crystal  symmetry  case  method  remark  result
HgNa<sub>3</sub>  Fm-3m, no. 225  at 1.5 GPa  PET-OMat-S (machine-learned potential)  -  atomic volume 26.5 Å³/atom
Cl<sub>3</sub>K<sub>4</sub>P<sub>3</sub>  Cm, no. 8  -  PET-OMAD-S (machine-learned potential)  doubtful: it relaxed to a cell whose proportions differ from the given one's by over 8%  formation energy from the elements -0.97 eV per atom
Ge<sub>5</sub>N<sub>8</sub>Si  I-4, no. 82  +2% biaxial strain in the (001) plane  DFT (PBE)  -  perpendicular strain ε<sub>⊥</sub> along the (001) normal -2.075 %
cubic F6InKRb2  -  +2.4% (001) biaxial strain  DFT (PBEsol)  -  average electron effective mass 0.55 m_0